Calculated properties

When Ba2ScBiO6 (R-3) is calculated with mBEEF, the electron effective mass is 0.55 m₀.
We ran PBEsol on BaSr5SO3Te2 (Cm) (remark: doubtful) and found that its electron effective mass is 0.74 m₀.
We ran HSE06 on CuHg2InSe4 (I-42m) and found that its electron effective mass is 0.03 m₀.
We ran PBEsol on Mg3Cd2HgTe6 (P3m1) and found that its electron effective mass is 0.08 m₀.
When CsNaH2I4 (I422) is calculated with MS0, the electron effective mass is 0.40 m₀.
When MgPb4Te3SSe (Cm) is calculated with r2SCAN, the electron effective mass is 0.23 m₀.
We ran vdW-DF-cx on BaCdO2 (R-3m) and found that its electron effective mass is 0.26 m₀.
When Bi2S2Te (C2/m) is calculated with N12, the electron effective mass is 0.18 m₀.
When CsBiSTe (R3m) is calculated with LDA, the electron effective mass is 0.15 m₀.
When ScWN3 (Pm) is calculated with AM05, the electron effective mass is 0.21 m₀.
When KNaLiAlH6 (F-43m) is calculated with r2SCAN, the electron effective mass is 0.50 m₀.
When CaLuNO (Pmma) is calculated with r²SCAN+D4, the electron effective mass is 0.36 m₀.
We ran r2SCAN on Rb2LiLuF6 (Fm-3m) and found that its electron effective mass is 0.50 m₀.
When CaIn2PbCl6 (R3) is calculated with HLE17, the electron effective mass is 2.19 m₀.
When MgSnF6 (magnesium hexafluorostannate) (Fm-3m) is calculated with PBEsol, the electron effective mass is 0.61 m₀.
We ran PBEsol+D3 on Ca2SiF8 (C2/m) and found that its electron effective mass is 0.59 m₀.